formula, case, method, remark, min. N-Ti bond distance [angstrom], maximum N–Ti bond length [angstrom], distance from surface N to the bonded Si atom of the adsorbate [angstrom]
"NH/TiN(111) (1 ML, bulk-continuation N sites)", "surface N atom (bonded to 3 Ti, and to Si of the adsorbate; 0.1 Å above the adsorbate-free surface's top heavy atom) beside the adsorbed product of the step N-H* + SiH2(NEt2)2 → N-SiH2(NEt2)* + HNEt2, 1.08 nm⁻² coverage", r²SCAN+rVV10, an idealized termination; the product may have lower forms, 2.06, 2.07, 1.70